DFT results

MoCl5 adsorbed on a full inhibitor layer of butanal (bound by butanal → C4H7O* + H*; 3.8 per nm²) on bare TiSi2(001) in the C54 phase (1.57 nm² periodic slab model) was studied in r2SCAN+rVV10 (remark: not checked against measurements; includes a rearrangement of the surface; the inhibitors move aside, over an unknown barrier; the slab has a lower form), where its adsorption energy for molecular (undissociated) adsorption, negative if favourable equals -2.81 eV.